Simulation summary

When Hg2Au4SeS3 (P21) is calculated with r2SCAN+rVV10, the calculated energy gap is 1.41 eV. When double perovskite lead manganese tungstate (Pnma, no. 62) is calculated with r2SCAN+U, the site magnetic moment (max.) is 4.19 μ_B, the magnetic polarization J is 0.00 T and the energy advantage of parallel spin alignment over the best alternative arrangement is -4 meV per magnetic atom. When Rb2CoPdF6 (P4/mmm, no. 123) is calculated with r2SCAN linear response, the magnon bandwidth from linear-response theory is 324 meV, the linear-response Curie–Weiss temperature Θ_CW is -421 K and the spin-wave velocity v_sw from linear-response theory is 38.9 km s⁻¹. When Rb3FeS3 (P21/c, no. 14) is calculated with r2SCAN+rVV10, the formation energy from the elements is -1.19 eV atom⁻¹.